{"formula": "wurtzite GaN", "case": "manganese dopant on a gallium site (MnGa), charge +2, spin 1, about C3v symmetry, nucleus: Ga with 4 N at 1.92 to 2.05 Å, 3.21 Å from the atom with the most spin, mean of 9 alike", "xc": "PBEsol on HSE06 geometries", "⁶⁹Ga quadrupole coupling constant [MHz]": 29.1, "Voronoi spin population of the atom [electrons]": 0.010}